Calculations on a neutral Mo-on-Ta antisite (site 2 of 8) in Mo5 Ta11 in Pm, monoclinic (32-atom cell) with PBEsol yield an electronic DOS in a window of about ±0.4 eV centered on the Fermi energy of 0.955 states/eV per atom.

Calculations on In incorporated on the Au sublattice (site 1 of 2) in Au4 Ba8 Rh1 in R3̄m, rhombohedral (1 in 8) with HSE06 yield an electronic DOS in a window of about ±0.4 eV centered on the Fermi energy of 0.698 states/eV per atom.

With rev-vdW-DF2, we obtain for TiNb3C2P2 in P3m1 an electronic DOS in a window of about ±0.4 eV centered on the Fermi energy of 0.285 states/eV per atom.

Calculations on CsCl-type CaHg with PBEsol yield an electronic DOS in a window of about ±0.4 eV centered on the Fermi energy of 0.587 states/eV per atom.

Calculations on Ag1 Au1 In3 Pd1 Y3 in P3, trigonal with r2SCAN yield an electronic DOS in a window of about ±0.4 eV centered on the Fermi energy of 0.424 states/eV per atom.

Calculations on V2W in Fd-3m with r2SCAN+rVV10 yield an electronic DOS in a window of about ±0.4 eV centered on the Fermi energy of 0.604 states/eV per atom.

With rev-vdW-DF2, we obtain for Ge3 La2 Pt2 Si1 in Amm2, orthorhombic an electronic DOS in a window of about ±0.4 eV centered on the Fermi energy of 0.403 states/eV per atom.

Calculations on neutral interstitial C in La6 Pt1 S2 Se3 in P1̄, triclinic (36-atom cell) with HSE06 yield an electronic DOS in a window of about ±0.4 eV centered on the Fermi energy of 0.418 states/eV per atom.

Calculations on Se substituting for P in HfTiAsP in P63mc (1 in 8) with HSE06 yield an electronic DOS in a window of about ±0.4 eV centered on the Fermi energy of 0.256 states/eV per atom.

Calculations on a neutral Bi-on-Sc antisite (next to 1 As, 2 Bi and 3 Sb) in Sc4AsSb2Bi in P2/m (32-atom cell) with MVS yield an electronic DOS in a window of about ±0.4 eV centered on the Fermi energy of 0.149 states/eV per atom.

With PBEsol, we obtain for Pt incorporated on the Au sublattice (8-fold site) in Au3 Bi1 Mg4 in R3̄m, rhombohedral (16.7% Pt) an electronic DOS in a window of about ±0.4 eV centered on the Fermi energy of 0.294 states/eV per atom.

Calculations on Y incorporated on the Hf sublattice in As1 Hf1 P1 Zr1 in P3̄m1, trigonal (1 in 8) with r2SCAN+SOC yield an electronic DOS in a window of about ±0.4 eV centered on the Fermi energy of 0.281 states/eV per atom.

Calculations on Cr1 Rh1 Ta2 V2 in Pm, monoclinic with AM05 yield an electronic DOS in a window of about ±0.4 eV centered on the Fermi energy of 0.806 states/eV per atom.

With PBEsol, we obtain for Mn substituting for Ti in Ti2Mo3Si3 in C2/c (1 in 8) an electronic DOS in a window of about ±0.4 eV centered on the Fermi energy of 0.636 states/eV per atom, a spin polarization P close to the Fermi level of 0.35 %, a net spin magnetic moment per cell of 1.172 Bohr magnetons and a largest atomic spin magnetic moment of 1.585 Bohr magnetons.

Calculations on A15 Mo3Al in Pm-3n with HSE06 yield an electronic DOS in a window of about ±0.4 eV centered on the Fermi energy of 0.372 states/eV per atom.

With r2SCAN, we obtain for Ta incorporated on the Nb sublattice (8-fold site) in Mo1 Nb5 Ti2 in I4/mmm, tetragonal (20% Ta) an electronic DOS in a window of about ±0.4 eV centered on the Fermi energy of 1.415 states/eV per atom.

Calculations on a neutral Pt vacancy (next to 4 Ag and 8 Pt) in Pt3Ag5 in P4/mmm (32-atom cell) with HSE06 yield an electronic DOS in a window of about ±0.4 eV centered on the Fermi energy of 0.500 states/eV per atom.

With HSE06, we obtain for a neutral Pd-on-Ir antisite (4-fold site) in Ga4 Ir3 Pd1 Y2 in P4̄m2, tetragonal (30-atom cell) an electronic DOS in a window of about ±0.4 eV centered on the Fermi energy of 0.467 states/eV per atom.

Calculations on a neutral Al-on-Ag antisite in Ca2AgAl7 in P4mm (40-atom cell) with r2SCAN+SOC yield an electronic DOS in a window of about ±0.4 eV centered on the Fermi energy of 0.234 states/eV per atom.

With HSE03, we obtain for Au incorporated on the Rh sublattice (next to 5 Pt and 7 Rh) in Pt5 Rh7 in C2/m, monoclinic (1 in 21) an electronic DOS in a window of about ±0.4 eV centered on the Fermi energy of 1.197 states/eV per atom.

With PBEsol, we obtain for a neutral Au monovacancy (site 1 of 3) in Al1 Au5 Mg4 in P4/mmm, tetragonal (40-atom cell) (remark: doubtful) an electronic DOS in a window of about ±0.4 eV centered on the Fermi energy of 0.263 states/eV per atom.

With HISS, we obtain for In3 N2 Y9 in P3̄m1, trigonal an electronic DOS in a window of about ±0.4 eV centered on the Fermi energy of 0.645 states/eV per atom.

Calculations on Hf incorporated on the Ti sublattice in Nb1 O6 Pb2 Ti1 in P4/mmm, tetragonal (1 in 4) with r2SCAN yield an electronic DOS in a window of about ±0.4 eV centered on the Fermi energy of 0.291 states/eV per atom.

With TM, we obtain for a neutral As monovacancy in As2 Sc3 Te1 in P6₃/mmc, hexagonal (48-atom cell) an electronic DOS in a window of about ±0.4 eV centered on the Fermi energy of 0.367 states/eV per atom.

With r2SCAN-L, we obtain for In incorporated on the Si sublattice in B20 nickel monosilicide (1 in 16) (remark: doubtful: the average over energy may be far from the value at the Fermi level itself, and can even change the other way) an electronic DOS in a window of about ±0.4 eV centered on the Fermi energy of 0.343 states/eV per atom.

With r2SCAN, we obtain for Cu3 La1 Ni2 in P6/mmm, hexagonal an electronic DOS in a window of about ±0.4 eV centered on the Fermi energy of 0.413 states/eV per atom.

Calculations on a neutral Zn vacancy in TiPtNiZn in I-4m2 (32-atom cell) with HSE06 (remark: doubtful: the average over energy may be far from the value at the Fermi level itself, and can even change the other way) yield an electronic DOS in a window of about ±0.4 eV centered on the Fermi energy of 0.267 states/eV per atom.

Calculations on Mg2 Sn1 Ti1 in P4/mmm, tetragonal with r2SCAN+rVV10 yield an electronic DOS in a window of about ±0.4 eV centered on the Fermi energy of 0.585 states/eV per atom.

With HSE06, we obtain for In substituting for Nb in NbRh in P4/mmm (25% In) an electronic DOS in a window of about ±0.4 eV centered on the Fermi energy of 0.542 states/eV per atom.

Calculations on Fe2 Mn1 N1 Zn1 in P4/mmm, tetragonal with HSEsol yield an electronic DOS in a window of about ±0.4 eV centered on the Fermi energy of 0.259 states/eV per atom, a spin polarization P close to the Fermi level of -54.37 % and a largest atomic spin magnetic moment of 3.436 Bohr magnetons.

With rVV10, we obtain for a neutral Pt self-interstitial in In4 Pt3 in R3̄m, rhombohedral (28-atom cell) an electronic DOS in a window of about ±0.4 eV centered on the Fermi energy of 0.419 states/eV per atom.

Calculations on Nb incorporated on the Mo sublattice in alpha-molybdenum diboride in P6/mmm, hexagonal (12.5% Nb) with r2SCAN yield an electronic DOS in a window of about ±0.4 eV centered on the Fermi energy of 0.461 states/eV per atom.